Calculated properties

Within RPBE + transition-state theory with r2SCAN vibrations, Al3Ti (I4/mmm) (stoichiometric crystal, D022 structure) (remark: the same calculation in r2SCAN missed its lab check on diffusion in compounds) is found to have an activation energy for net-transport (non-tracer) diffusion of whole formula units in the basal plane at 300 °C of 3.90 eV, a log10 D of whole formula units (D in cm²/s, net transport, not tracer) at 100 °C, perpendicular to the c axis of -52.1, a log10 D of whole formula units (D in cm²/s, net transport, not tracer) at 300 °C, perpendicular to the c axis of -33.7 and a log10 D of whole formula units (D in cm²/s, net transport, not tracer) at 400 °C, perpendicular to the c axis of -28.6. Cl on O's site in amorphous InGaZnO4 (at an O site originally bonded to In at 2.06 Å, Zn at 2.16 Å, In at 2.21 Å, In at 2.24 Å, Fermi level at the conduction band minimum, against ½Cl2 and ½O2) was studied in HSE06 (relaxed in HSE06) (remark: a learned potential made the glass; not checked against measurements; one site in one model; the ion has left its site, so it's more like an interstitial near a neutral vacancy; includes a lasting rearrangement of the glass), where its formation energy at charge -1 equals 2.60 eV. Within r2SCAN meta-GGA, Ge solute atom at an Cu lattice site, coherent TB on (111), in copper (Cu) (No. 225) is found to have a net atomic charge of Ge from Bader analysis, site nearest the fault plane of -0.05 e, a nearest-neighbour distance of Ge at the site closest to the fault plane of 2.548 angstrom, a net atomic charge of Ge from Bader analysis, far from the fault of -0.04 e, a distance between Ge and its closest neighboring atom, far from the fault of 2.548 angstrom and a ΔV_rel at a site remote from the fault plane of 3.6 Å3. Within r2SCAN meta-GGA, an O atom (bonded to 3 In and 1 Ga; 2.89 Å from the defect) at an O vacancy holding one H (charge +1; as H on metal; the missing O was bonded to 2 In and 2 Ga; nearest metals Ga at 2.0 Å, In at 2.1 Å, Ga at 2.3 Å, In at 2.7 Å and Ga at 3.3 Å) in a-In-Ga-O (cation ratio In:Ga = 3:1) (remark: such values missed their lab check; a learned potential made the glass) is found to have a ¹⁷O C_Q of -4.24 MHz and a η_Q of 0.89. Within ωB97X-D3(BJ), gaseous CHFClBr (name: bromochlorofluoromethane) is found to have a Hirshfeld charge on C of 0.06 e, a Hirshfeld charge on H of 0.07 e, a Hirshfeld charge on F of -0.08 e, a Hirshfeld charge on Cl of -0.03 e and a Hirshfeld charge on Br of -0.02 e. Within transition-state theory on r2SCAN+rVV10, the reaction [C4H11O2Si]* + Ru(tmm)(CO)3 → [C4H11O2Si]Ru(tmm)(CO)2* + CO (Ru(tmm)(CO)3 = tricarbonyl(trimethylenemethane)ruthenium) at a full inhibitor layer of butyltrihydroxysilane (bound by Si(nBu)(OH)3 + H* → SiC4H11O2* + H2O; 2.8 per nm²), less one molecule per cell, on a-SiO2 with a surface OH coverage of 4.1 per nm² (1.45 nm² supercell, gas pressure 10 Pa) (remark: not checked against measurements; from a constrained structure, not a true saddle; one patch of a glass that a learned potential made; the slab has a lower form; with estimated vibrations) is found to have a log10 of the frequency factor for reaction of the adsorbed molecule in s⁻¹ at 250 °C of 11.9 and a log10 of the rate constant from the adsorbed state in s⁻¹ at 250 °C of -5.3. SiI4 adsorbed on the clean, buckled-dimer Si(100)-p(2×2) surface (non-dissociative adsorption, θ = 0.85 nm⁻²) was studied in RPBE-D3//r2SCAN+rVV10 (remark: the same calculation in r2SCAN+rVV10 missed its lab check; at best metastable, as a reacted form is lower in r2SCAN+rVV10), where its adsorption energy (negative if bound) equals -0.79 eV. SiMe3(OMe) adsorbed on bare anatase TiO2(101) (non-dissociative adsorption, θ = 0.86 nm⁻²) was studied in ωB97M-V//r2SCAN+rVV10 (remark: not checked against measurements), where its adsorption energy (negative if bound) equals -1.20 eV. an isolated pair of neutral O and K atoms (lowest electronic state found, spin-unrestricted) was studied in scalar-relativistic Hartree-Fock (remark: unlike r2SCAN's), where its 2M_S at R = 0.15 Å equals 1, its 2M_S at R = 0.2 Å equals 1, its 2M_S at R = 0.25 Å equals 1 and its 2M_S at R = 0.3 Å equals 1. zb-AlN:Ca,Zr with Ca on 8.33% and Zr on 8.33% of cation sites (σ = 0, single SQS configuration, Al40Ca4Zr4N48) was studied in r2SCAN meta-GGA (remark: not checked against measurements), where its unit-cell parameter a equals 4.490 angstrom. the gas-phase reaction Ru(tBu-amd)2(CO)2 + H2 → RuH(tBu-amd)(CO)2 + HtBu-amd (tBu-amd: N,N'-di-tert-butylacetamidinato) was studied in r2SCAN-D4//PBE0-D3(BJ) (remark: not checked against measurements; oxidative addition wasn't searched), where its apparent enthalpy barrier of the single step at 298 K, relative to infinitely separated reactants equals 132.1 kJ mol⁻¹. A top Hf atom (originally bonded to 4 O and 3 Cl) carrying 4 acac (the surface has 4 Cl fewer) on chlorinated monoclinic HfO2(-111), with 9.2 Cl per nm² (1.31 nm² cell) was studied in r2SCAN+rVV10 (remark: a state may be metastable; crowded by its periodic images; includes the strain of a crowded layer), where its Bader partial charge on the hafnium atom equals 2.79 e, its total Bader charge of the ligands equals -2.69 e, its outward shift of the Hf atom equals 5.40 angstrom and its no. of Hf-surface bonds left equals 0.0.